Computed values

Formula	Space group	System	Functional	Result
YCu₃Al₂	No. 65	-	DFT-r2SCAN	DOS near E_F (about ±0.2 eV) 0.377 states/eV per atom
Pd3S	Cmcm	+1% biaxial strain in the (010) plane	DFT-r2SCAN	DOS near E_F (about ±0.2 eV) 0.361 states/eV per atom; E_strain 1.623 meV/atom; avg. in-plane stress (+ = tension) 1.560 GPa
HfIr	Pm-3m	on the lattice of TiIr	DFT (LDA)	DOS near E_F (about ±0.2 eV) 0.769 states/eV per atom; ⟨v_F⟩ 6.924 10⁵ m/s
Au₄Zn₄Ge	No. 139	-	DFT (LDA)	DOS near E_F (about ±0.2 eV) 0.270 states/eV per atom